Simulation summary

## Mo-Pt compound MoPt in No. 51, (001) surface, 19.6 Å film
DFT (LDA) results
N(E) within ~0.2 eV of EF: 0.760 states/eV per atom

## Sc-Au-In compound ScAu2In, (110)-oriented slab, about 7 Å thick, with Pd for the outermost Au
DFT-r2SCAN results
remark: doubtful
N(E) within ~0.2 eV of EF: 0.510 states/eV per atom

## TiNbC2 (titanium niobium carbide) in No. 166
DFT-PBE results
N(E) within ~0.2 eV of EF: 0.316 states/eV per atom
Fermi velocity averaged over the Fermi surface: 6.149 10⁵ m/s

## (001)-oriented MnP-type MoAs surface in No. 62, 9.7 Å film
DFT-PBE results
N(E) within ~0.2 eV of EF: 0.768 states/eV per atom

## LuAl3 in P63/mmc, (0001) surface, 4.6 Å film
LDA (VWN) results
remark: doubtful
N(E) within ~0.2 eV of EF: 0.476 states/eV per atom

## BaMg2N2 (barium magnesium nitride) in No. 10
r²SCAN+D4 results
N(E) within ~0.2 eV of EF: 0.207 states/eV per atom

## D023 ZrAl3 in I4/mmm, (100) surface, 10.0 Å film
DFT-r2SCAN results
N(E) within ~0.2 eV of EF: 0.370 states/eV per atom

## 1T-TaSe2 in No. 164, 2D form, 2 layers
optB88-vdW results
N(E) within ~0.2 eV of EF: 0.541 states/eV per atom

## W3GeSi5 in Fmm2, (010) surface, 6.8 Å film
DFT-PBEsol results
N(E) within ~0.2 eV of EF: 0.692 states/eV per atom

## Co-Ti compound CoTi in No. 221, (110) surface, 16.6 Å film
DFT-PBE results
N(E) within ~0.2 eV of EF: 0.769 states/eV per atom
spin polarization ratio near the Fermi energy: 41.87 %
maximum site-projected spin moment: 0.965 μB

## MnP-type WP
rSCAN results
N(E) within ~0.2 eV of EF: 0.357 states/eV per atom

## (0001)-oriented hcp Ni surface, 18.1 Å film
DFT-r2SCAN results
N(E) within ~0.2 eV of EF: 1.507 states/eV per atom
spin polarization ratio near the Fermi energy: -80.33 %
maximum site-projected spin moment: 0.784 μB

## NbTi in Cmmm, (100) surface, 8.1 Å film
rev-vdW-DF2 results
N(E) within ~0.2 eV of EF: 1.342 states/eV per atom

## Nb2Mn in P-3m1
DFT-PBE results
N(E) within ~0.2 eV of EF: 0.788 states/eV per atom
Fermi velocity averaged over the Fermi surface: 4.660 10⁵ m/s
modulus of rigidity (Hill average): 64.52 GPa
Young's modulus (Voigt–Reuss–Hill average): 173.9 GPa
stiffness matrix element C11: 277.3 GPa
stiffness matrix element C12: 153.7 GPa

## FeNiB2 in Pmn21, (010) surface, 20.8 Å film
DFT-r2SCAN results
remark: doubtful
N(E) within ~0.2 eV of EF: 0.401 states/eV per atom

## (010)-oriented β-AuSe surface, 3.7 Å film
DFT-PBEsol results
N(E) within ~0.2 eV of EF: 0.215 states/eV per atom

## (10-11)-oriented anti-CdI2-type Ti2O surface, 11.4 Å film
DFT-PBE results
N(E) within ~0.2 eV of EF: 0.589 states/eV per atom

## (10-10)-oriented alpha-Ta2C surface, 5.4 Å film
DFT-PBE results
N(E) within ~0.2 eV of EF: 1.005 states/eV per atom

## HfMoN2 in P-6m2
DFT-PBEsol results
N(E) within ~0.2 eV of EF: 0.284 states/eV per atom
Fermi velocity averaged over the Fermi surface: 2.371 10⁵ m/s
modulus of rigidity (Hill average): 196.0 GPa
Young's modulus (Voigt–Reuss–Hill average): 486.9 GPa
stiffness matrix element C11: 551.4 GPa
stiffness matrix element C12: 183.3 GPa

## WCrSi4 in C2/m, (100) surface, 7.7 Å film
rev-vdW-DF2 results
remark: doubtful
N(E) within ~0.2 eV of EF: 0.644 states/eV per atom

## Ti2CN in No. 164
revPBE results
N(E) within ~0.2 eV of EF: 0.422 states/eV per atom
Fermi velocity averaged over the Fermi surface: 3.756 10⁵ m/s

## RhO2 (rhodium oxide) in No. 136, (100) surface, 6.7 Å film
DFT (LDA) results
N(E) within ~0.2 eV of EF: 0.912 states/eV per atom

## NbHfSe2Te2 in No. 10
rev-vdW-DF2 results
N(E) within ~0.2 eV of EF: 0.558 states/eV per atom

## ordered FeS0.5Se0.5 in No. 99
DFT-PBEsol results
N(E) within ~0.2 eV of EF: 0.637 states/eV per atom
Fermi velocity averaged over the Fermi surface: 2.746 10⁵ m/s